Formula  System  Functional  Remark  Result
reaction Zn(Me-amd)* → Zn* + Me-amd* on Ru(0001)  Me-amd: N,N'-dimethylacetamidinate  r2SCAN+rVV10//rev-vdW-DF2  the same calculation in rev-vdW-DF2 missed its lab check  E$_a$ from the adsorbed reactant 0.05 eV
elementary step CH$_2$C(C)O* + * → CHC(C)O* + H* on Mo(111)  -  RPBE//rev-vdW-DF2  -  E$_a$ from the adsorbed reactant 1.10 eV
cyclo[C(CH$_3$)(O)CHCHCHCH](ads) → CH$_3$C(O)CHCHCHCH(ads) on Ir(111)  -  optB88-vdW//rev-vdW-DF2  the same calculation in rev-vdW-DF2 missed its lab check  E$_a$ from the adsorbed reactant 0.75 eV
the reaction RhCp(CO)2* → Rh(cyclo[CCHCHCHCH])(CO)2* + H* on Rh(111) precovered with 5.1 O per nm²  1.57 nm² cell  RPBE//rev-vdW-DF2  -  E$_a$ from the adsorbed reactant 1.49 eV; transition-state energy referenced to the vapour-phase reactant 0.72 eV; ΔE$_a$,app (covered − clean), with gas-phase reference states 0.97 eV